formula	space group	theory	result
Ca4As2Te	Fd-3m	r2SCAN+rVV10	elastic constant C11 42.2 GPa; elastic constant C12 33.1 GPa; elastic constant C44 14.0 GPa
ScCoIrSi2	I-4m2	r²SCAN	450 nm reflectance 47 %; 550 nm reflectance 40 %; 633 nm reflectance 55 %; 650 nm reflectance 56 %
ScNi2Zn2	C2/m	r²SCAN	number of electrons in occupied 3d states per Sc atom 2.2; mean energy of the filled scandium 3d states measured from the Fermi level -2.40 eV; number of electrons in occupied 3d states per Ni atom 9.0; mean energy of the filled nickel 3d states measured from the Fermi level -1.86 eV; number of electrons in occupied 3d states per Zn atom 9.9; mean energy of the filled zinc 3d states measured from the Fermi level -7.44 eV
Fr5HF4	I4/m	r2SCAN+rVV10 shifted to the HSE06 gap	long-wavelength refractive index 1.66; ε_inf 2.76; real part of the complex refractive index at 589 nm 1.69; long-wavelength birefringence 0.008; birefringence Δn at 589 nm 0.011; Abbe number 38
RbNaInI6	P1	r2SCAN+rVV10	DOS at the Fermi level (SOC included) 0.06 per eV per atom
SnS2	Ibam	r2SCAN+rVV10	density of states effective mass for electrons 0.36 m_e; effective conduction band density of states (300 K) 5.4e+18 cm⁻³; energy separation between the two lowest conduction bands 0.66 eV; mh* 1.3 m_e; hole DOS effective mass 1.4 m_e; effective valence band density of states (300 K) 4.1e+19 cm⁻³
RbKOsF6	P312	r²SCAN	E_above_hull 55 meV/atom; cohesive energy Ec 4.13 eV atom⁻¹; mass density 3.89 g/cm³; DFT+SOC formation energy -2.481 eV atom⁻¹
YSc5	P-62m	r²SCAN	incompressibility 53 GPa
NaCrHfO4	Imma	r2SCAN+U	effective electron mass in the b direction 2.0 m_e; electron effective mass along [100] 2.1 m_e; electron effective mass along the c axis 2.2 m_e
Ta3Ge2	P4/mbm	r²SCAN	5d-projected local density of states at the Fermi level per eV per tantalum atom 0.75; 4s-projected local density of states at the Fermi level per eV per germanium atom 0.013; 4p-projected local density of states at the Fermi level per eV per germanium atom 0.11
BaSr6Mg2	P4/mmm	r²SCAN	formation enthalpy 0.04 eV atom⁻¹
IrCu3Zn4	Pmma	r²SCAN	formation enthalpy -0.14 eV atom⁻¹
YTi3Bi4	Fmmm	r²SCAN	DOS at the Fermi level (SOC included) 0.42 per eV per atom
Eu2AmTaO6	P21/c	r²SCAN	electron effective mass 16.00 m_e
Ti2PdZn3	Fmmm	r²SCAN	average Bader volume of Ti 11.4 Å^3; average Bader volume of Pd 20.1 Å^3; average Bader volume of Zn 15.4 Å^3
Li2TlPSe4	I-42m	r2SCAN+rVV10	nearest-neighbour bond length d(P–Se) 2.21 Å; nearest-neighbour bond length d(Li–Se) 2.63 Å; nearest-neighbour bond length d(Tl–Se) 3.25 Å